DFT results

Within DFT-HSE06, CaF₅Pd (C2/c, no. 15) is found to have a calculated smallest direct band-gap energy Eg,dir of 3.00 eV.

Within DFT-HSE06, Fr₂S₂V (Ibam, no. 72) is found to have a calculated smallest direct band-gap energy Eg,dir of 1.42 eV and a calculated Eg (with SOC) of 1.43 eV.